compound, symmetry, system, functional, remark, theoretical energy gap [eV], expt.
HfTiS4, P2/m, -, PBE+D3(BJ), doubtful: the gap is so narrow that the bands may be crossed or inverted, 0.09, -
hcp Ag, P6_3/mmc, -, rev-vdW-DF2, -, 0.00, "Ag (Fm-3m): band gap = 0 eV (a metal, no gap)"
ScGa2AlO6, R3, keeping the ScIn2AlO6 lattice, GGA-PBEsol, -, 2.25, -
WMoSe3Te, P3m1, -, GLLB-SC, -, 1.04, -
3R-MoS2, R3m, under 1 GPa pressure, PBE+D3(BJ), -, 0.69, -
SnPbO2, Pmn2_1, -, rev-vdW-DF2, -, 1.45, -
Mg3CdZn2O6, Cm, "biaxial ε∥ = +2%, (001) plane", GGA-PBEsol, -, 1.39, -
BiBr, C2/m, -, rev-vdW-DF2, -, 0.52, -
ScBiAl2O6, R3, +1.6% [1-100] uniaxial strain, B3LYP, -, 4.59, -
TiV2NbO8, Immm, +2.25% shear strain between [100] and [001], RPBE, -, 0.00, -
BaSr2O3, P-3m1, -, GW (G0W0@PBE), -, 4.20, -
CrZr4NbN6, P-3m1, -, HSEsol, -, 0.00, -